InRh2Te3 [P-3m1]; r²SCAN; volume: 24 Å³/atom
monoclinic FeGeV [C2/m]; r²SCAN; electrons per atom (filled shells, Ge 4p): 3.2; band centre from the Fermi level (filled shells, Ge 4p): -4.29 eV
rhombohedral At$_{2}$Pb [R$\bar{3}$m]; r2SCAN+rVV10 shifted to the HSE06 gap; refractive index at 589 nm (across c): 3.06; refractive index at 589 nm (along c): 3.11
monoclinic Cu$_{3}$Y$_{2}$Zn$_{2}$ [C2/m]; r²SCAN; volume: 18 Å³/atom
monoclinic Ag$_{3}$F$_{2}$O$_{2}$ [C2/m]; r²SCAN; magnetisation: 0.12 T; spin polarisation at Fermi level: -88 %
tetragonal Al$_{2}$Cu$_{2}$PdRhTi$_{2}$ [P$\bar{4}$m2]; r²SCAN; nearest neighbours (Ti–Cu): 2.61 Å; nearest neighbours (Ti–Rh): 2.61 Å; nearest neighbours (Cu–Al): 2.63 Å; nearest neighbours (Rh–Al): 2.63 Å; nearest neighbours (Pd–Al): 2.64 Å
monoclinic Al$_{4}$Pd$_{2}$Sc$_{3}$ [C2/m]; r²SCAN; electrons per atom (filled shells, Sc 3d): 1.8; band centre from the Fermi level (filled shells, Sc 3d): -1.90 eV; electrons per atom (filled shells, Pd 4d): 9.2; band centre from the Fermi level (filled shells, Pd 4d): -3.77 eV; electrons per atom (filled shells, Al 3p): 2.4; band centre from the Fermi level (filled shells, Al 3p): -2.68 eV
rhombohedral S$_{3}$SeSn$_{2}$ [R$\bar{3}$m]; r2SCAN+rVV10 shifted to the HSE06 gap; refractive index at long wavelengths: 2.67; electronic permittivity: 7.12; refractive index at 589 nm: 2.89; birefringence at long wavelengths: 0.162; birefringence at 589 nm: 0.186; onset of direct absorption at 1 per μm: 2.34 eV
tetragonal B$_{2}$Fe$_{2}$Tm [I4/mmm]; r²SCAN; formation energy: -0.4 eV/atom
rhombohedral BrIr$_{2}$La$_{4}$ [R$\bar{3}$m]; r2SCAN+rVV10; unscreened plasma energy of free electrons: 2.30 eV; least unscreened plasma energy over polarisations: 1.45 eV; lowest plasmon: 10.42 eV; plasmonic quality −ε1/ε2 at 633 nm: 0.15; sunlight absorbed by an opaque piece: 54 %; daylight through a 10 nm film: 54 %
triclinic CoPaTe$_{2}$ [P1]; r2SCAN+rVV10 shifted to the HSE06 gap; refractive index at 589 nm (at 33° from c): 4.01; refractive index at 589 nm (at 53° from b): 4.38; refractive index at 589 nm (at 39° from b): 4.80
rhombohedral Cl$_{6}$In$_{2}$TlTm [R$\bar{3}$]; r2SCAN+rVV10; distance to the next valence band: 0.16 eV
triclinic C$_{12}$H$_{11}$NO$_{2}$S$_{2}$ [P$\bar{1}$]; HSE06; theoretical band gap: 3.5 eV
monoclinic Sc$_{4}$SeTe [P2$_{1}$/m]; r²SCAN; states at Fermi level with spin-orbit coupling: 0.63 per eV per atom
TaZn2Al [P4/mmm]; r²SCAN; formation energy: -0.2 eV/atom
HfZr2NbN4 [P2/m]; r²SCAN; theoretical band gap: 0.0 eV
orthorhombic BeO$_{3}$Zn$_{2}$ [Imm2]; r²SCAN; bulk modulus: 168 GPa
SrPt12B6 [R-3m]; r²SCAN; nearest neighbours (Pt–B): 2.11 Å; nearest neighbours (Sr–B): 3.48 Å
orthorhombic AgHfInS$_{3}$ [Cmcm]; r²SCAN; elastic constant (C11): 109 GPa; elastic constant (C12): 25.0 GPa; elastic constant (C13): 30.8 GPa; elastic constant (C22): 55.2 GPa; elastic constant (C23): 50.2 GPa; elastic constant (C33): 149 GPa
tetragonal Ga$_{2}$PoSe$_{2}$ [I4$_{1}$md]; r2SCAN+rVV10; band centre from the valence band top (filled shells, Se 4p): -2.94 eV
monoclinic AuCsO$_{8}$S$_{2}$ [P2$_{1}$/c]; r2SCAN shifted to the HSE06 gap; onset of direct absorption at 1 per μm: 3.51 eV; theoretical onset above band gap: 0.09 eV; onset of direct absorption at 10 per μm: 3.79 eV; direct absorption at 589 nm: 0.00 per μm; efficiency of an ideal solar cell 0.5 μm thick by direct absorption: 1.3 %
orthorhombic In$_{2}$MnO$_{8}$Te [Cmmm]; r2SCAN+U; elastic constant (C11): 471 GPa; elastic constant (C12): 31.6 GPa; elastic constant (C13): 164 GPa; elastic constant (C22): 263 GPa; elastic constant (C23): 87.5 GPa; elastic constant (C33): 391 GPa
orthorhombic AsC$_{4}$Zr$_{6}$ [Cmcm]; r²SCAN; states at the Fermi level per eV per atom of its element (Zr 4d): 0.27; states at the Fermi level per eV per atom of its element (C 2p): 0.046; states at the Fermi level per eV per atom of its element (As 4s): 0.001; states at the Fermi level per eV per atom of its element (As 4p): 0.029
orthorhombic As$_{4}$HfY$_{3}$ [Cmmm]; r²SCAN; reflectance (450 nm): 40 %; reflectance (550 nm): 38 %; reflectance (633 nm): 34 %; reflectance (650 nm): 34 %
tetragonal Mg$_{5}$Sc$_{4}$ [I4/mmm]; r²SCAN; bulk modulus: 48 GPa
cubic AlGaSn [F$\bar{4}$3m]; r²SCAN; permittivity at 633 nm (ε1): -37; permittivity at 633 nm (ε2): 12
triclinic Cl$_{9}$TaTe [P$\bar{1}$]; r2SCAN+rVV10; formation energy: -1.3 eV/atom
orthorhombic CLa$_{3}$Te [Pnma]; r2SCAN+rVV10; elastic constant (C44): 38.9 GPa; elastic constant (C55): 24.9 GPa; elastic constant (C66): 40.2 GPa
orthorhombic SeTe [Pmmn]; r2SCAN+rVV10; volume: 34 Å³/atom
Ca3Cu6Sn5 [Immm]; r²SCAN; formation energy: -0.3 eV/atom
monoclinic Br$_{2}$I$_{4}$K$_{2}$Nb [C2/m]; r2SCAN+rVV10; hole mass (along b): 4.6 m_e; hole mass (at 2° from the normal to the ab plane): 4.7 m_e
orthorhombic MoV$_{2}$ [Fmmm]; r²SCAN; field gradient Vzz (V): -0.16 ×10²¹ V/m²; field gradient's asymmetry (V): 0.99; quadrupole coupling size (V): 0.195 MHz; highest NQR line (V): 0.037 MHz; field gradient Vzz (Mo): -2.57 ×10²¹ V/m²; field gradient's asymmetry (Mo): 0.17